crystal; symmetry; method; remark; result
SrCaHf2O6; I-42m; GGA-PBEsol; -; average electron effective mass 0.81 m_0
chromium sesquiselenide; R-3, no. 148; LDA; without LO-TO splitting; highest optical phonon frequency at Γ 273 cm⁻¹